When Cd2AlIn3O8 (R-3m, #166) is calculated with SCAN+rVV10, the enthalpy of formation is -1.98 eV per atom.
Measurements on PtSi (Pnma) find a work function of 5.4 eV (300 K). We ran r²SCAN+SOC on a (110)-oriented MnP-type PtSi surface (9.1 Å film) and found that its WF is 4.89 eV.
When a (110)-oriented L10 CoNi surface (8.6 Å film) is calculated with DFT-PBEsol, the surface energy σ is 2.80 J/m^2.
We ran SCAN+rVV10 on a (101)-oriented slab of Mg2PdSn2 (about 9 Å thick (on the ordered crystal's own axes)) and found that its D(E) averaged from about 0.2 eV below to about 0.2 eV above E_F is 0.210 states/eV per atom.
When LaCo2AsN (Cmcm) is calculated with r²SCAN+rVV10, the mean atomic volume is 14.4 Å³ per atom.
We ran DFT-PBEsol on the neutral point defect Si_i in SnSi11 (Pm, #6) (24-atom cell) and found that its calculated energy separation between the highest filled and lowest empty states is 0.000 eV.
When Cu6InO8 (Fm-3m, #225) is calculated with rMS-RPBEl, the D(E) averaged from about 0.4 eV below to about 0.4 eV above E_F is 0.428 states/eV per atom.
When ZrNiGa (P-62m, #189) is calculated with PET-OMat-S (machine-learned potential), the mean atomic volume is 15.8 Å³ per atom.